cubic BaSrInAsO6 (No. 216); PBEsol; formation energy: -2.13 eV atom⁻¹
monoclinic Bi2Se2IBr (No. 6); HSE06+D3(BJ); V/N: 31.8 Å³/atom